Simulation summary

Crystal  Case  Functional  Remark  Result
bare Si(100)-p(2×2) surface with asymmetric dimers  one impact of a neutral 50 eV Xe atom, launched straight down at a 0 K slab, toward a spot 0.1 Å from the highest Si atom, on a line 0.10 Å from a top Si and 1.82 Å from another Si 1.4 Å below the top  r²SCAN  not checked against measurements; the slab is thin for this impact; not converged with the k-mesh; one trajectory, not a mean  net reaction energy of the Xe impact, relaxed slab with Xe and all ejecta at rest, against the untouched slab and free projectile 15.74 eV
bare Cu(110) surface  one impact of a neutral 25 eV Ar atom, impacting along the normal, in-plane distances 1.25 Å from the uppermost Cu and 1.01 Å from an Cu 1.1 Å below the top, at 0 K  r2SCAN+rVV10 on r2SCAN geometries  not checked against measurements; one trajectory, not a mean  net energy change of the relaxed slab plus any departed species at rest, relative to the pristine slab and the free projectile 0.95 eV
unpassivated a-InGaZnO4  one impact of a neutral 25 eV Ar atom, normal incidence, impact line 1.57 Å from a Ga atom 1.9 Å below the top and 1.76 Å from an O atom 2.2 Å below the top, slab at 0 K  r²SCAN  not checked against measurements; one trajectory, not a mean; a learned potential made the glass  net reaction energy of the Ar impact, relaxed slab with Ar and all ejecta at rest, against the untouched slab and free projectile 1.92 eV
reconstructed variant of F-bearing amorphous Al2O3  one impact of a neutral 15 eV Ar atom, incident normally, aim point 0.1 Å from the uppermost atom, F, path passing F 1.3 Å above the top at 0.07 Å and Al at the top at 0.98 Å, slab at 0 K  PBEsol on r2SCAN geometries  not checked against measurements; one trajectory, not a mean; a learned potential made the glass  net energy change of the relaxed slab plus any departed species at rest, relative to the pristine slab and the free projectile 1.26 eV
β-Si3N4(0001), bare and reconstructed  one impact of a neutral 25 eV O atom, normal incidence, impact line 1.78 Å from a N atom 0.8 Å below the top and 0.46 Å from a Si atom 1.9 Å below the top, slab at 0 K  RPBE on r2SCAN geometries  not checked against measurements; one trajectory, not a mean  net reaction energy of the O impact, relaxed slab with O and all ejecta at rest, against the untouched slab and free projectile -4.05 eV
monoclinic HfO2(-111) after fluorination to a coverage of 18.3 F/nm²  one impact of a neutral 50 eV Kr atom, normal incidence, aim point 0.1 Å from the highest-lying Hf, line–atom distances 0.54 Å (F, 1.8 Å above top) and 0.10 Å (Hf, at top), 0 K slab  PBEsol on r2SCAN geometries  not checked against measurements; one trajectory, not a mean  net energy change of the relaxed slab plus any departed species at rest, relative to the pristine slab and the free projectile 8.00 eV
α-quartz SiO2(0001) with 9.7 geminal silanols per nm², after adding 5.6 HCl per nm²  one impact of a neutral 25 eV Ar atom, incident along the normal, on a line that passes 1.41 Å from Cl 2.6 Å above the top and 1.92 Å from H 2.7 Å above the top, slab at 0 K  r²SCAN  not checked against measurements; a longer run might end differently; one trajectory, not a mean; too near zero to tell its sign  net energy change of the relaxed slab plus any departed species at rest, relative to the pristine slab and the free projectile 0.46 eV
GaN(0001), with three Cl for every four top Ga atoms  one impact of a neutral 15 eV Ar atom, incident along the normal, aimed at a point 0.1 Å from the highest Ga atom, on a line that passes 1.78 Å from Cl 1.8 Å above the top and 1.85 Å from Cl 1.8 Å above the top, slab at 0 K  r²SCAN  not checked against measurements; one trajectory, not a mean; too near zero to tell its sign  net energy change of the relaxed slab plus any departed species at rest, relative to the pristine slab and the free projectile -0.02 eV